Computed values

We ran r2SCAN on V7Mo2 in C2/m and found that its distance from vanadium to the closest atom in its first coordination shell is 2.577 angstrom and its first-shell V bond distance (max.) is 3.052 angstrom. When lithium orthovanadate in No. 13 is calculated with HSE06, the distance from vanadium to the closest atom in its first coordination shell is 1.718 angstrom and the first-shell V bond distance (max.) is 1.842 angstrom. When α-TeVO₄ is calculated with r2SCAN, the distance from vanadium to the closest atom in its first coordination shell is 1.709 angstrom and the first-shell V bond distance (max.) is 2.071 angstrom. We ran PBEsol on VAu4 in C2/m and found that its distance from vanadium to the closest atom in its first coordination shell is 2.819 angstrom and its first-shell V bond distance (max.) is 2.866 angstrom.